DFT results

With PBEsol, we obtain for tetragonal ordered In<sub>0.5</sub>Ga<sub>0.5</sub>Te (I4/mcm) (+0.8% uniaxial strain along [001]) (remark: without LO-TO splitting) a highest Γ-point phonon frequency of 218 cm-1.